We ran BLYP on a Sb atom occupying a Te lattice site (Sb_Te) in ordered Mg0.25Cd0.75Te in P-43m, No. 215 (1 in every 16 substituted) (remark: doubtful: it includes the strain energy of another functional's geometry) and found that its substitution energy is 1.7 eV.

We ran r²SCAN+rVV10 on a Cl atom occupying an O lattice site (Cl_O) (3-fold site) in Na2CoSnO4 in P2/m, No. 10 (1 in every 16 substituted) (remark: doubtful: it includes the strain energy of another functional's geometry) and found that its substitution energy is 2.8 eV.

When a Ru atom occupying a Co lattice site (Ru_Co) in CaCo2SiP in I4mm, No. 107 (1 in every 10 substituted) is calculated with r²SCAN, the substitution energy is -0.5 eV.

We ran LDA on a Fe atom occupying a Rh lattice site (Fe_Rh) in ZrRhP in Pnma, No. 62 (1 in every 8 substituted) (remark: doubtful: it includes the strain energy of another functional's geometry) and found that its substitution energy is 0.6 eV.

When a Sc atom occupying a Bi lattice site (Sc_Bi) (site 2 of 2) in GeBi4Te7 in P-3m1, No. 164 (1 in every 12 substituted) is calculated with MS0 (remark: doubtful: it includes the strain energy of another functional's geometry), the substitution energy is -2.7 eV.

We ran vdW-DF-cx on a Pb atom occupying a Bi lattice site (Pb_Bi) in GeBiTe3 in P-31m, No. 162 (1 in every 6 substituted) (remark: doubtful) and found that its substitution energy is 0.0 eV.

We ran r²SCAN on substitutional Ta (Ta_Y) in hcp yttrium in P63/mmc, No. 194 (1 in every 36 substituted) and found that its substitution energy is 1.6 eV.

When Sn substituting for Sb in SbTe5 in P2/m (1 in 4) is calculated with PET-OMat-S (machine-learned potential), the substitution energy is -0.3 eV.

When a Te atom occupying a P lattice site (Te_P) in MgNiP in P63/mmc, No. 194 (1 in every 8 substituted) is calculated with AM05, the substitution energy is 1.1 eV.

When an As atom occupying a P lattice site (As_P) in Pd5ZnP in P4/mmm, No. 123 (1 in every 4 substituted) is calculated with HSE06, the substitution energy is 0.5 eV.

We ran PBEsol on a Zn atom occupying a Si lattice site (Zn_Si) in Ca4Al3Si in Pmm2, No. 25 (1 in every 4 substituted) and found that its substitution energy is 0.8 eV.

When a Cu atom occupying a Mg lattice site (Cu_Mg) in ordered BaMg1.5Zn0.5 in R-3m, No. 166 (1 in every 12 substituted) is calculated with PBEsol, the substitution energy is 0.6 eV.

We ran r²SCAN+SOC on a Rh atom occupying a Si lattice site (Rh_Si) in γ-pentaniobium trisilicide (1 in every 12 substituted) (remark: doubtful: it includes the strain energy of another functional's geometry) and found that its substitution energy is 1.1 eV.

When a F atom occupying a C lattice site (F_C) (6-fold site) in Nb2VCN2 in P3m1, No. 156 (1 in every 8 substituted) is calculated with r²SCAN, the substitution energy is -1.4 eV.

When a Zn atom occupying a Ni lattice site (Zn_Ni) in NbNiTe5 in P21/m, No. 11 (1 in every 4 substituted) is calculated with SevenNet-0 (machine-learned potential) (remark: doubtful: it includes the strain energy of another functional's geometry), the substitution energy is 0.2 eV.

When an In atom occupying a Cd lattice site (In_Cd) (site 2 of 7) in MgCd7S4Se4 in P1, No. 1 (1 in every 14 substituted) is calculated with r²SCAN+D4, the substitution energy is 1.0 eV.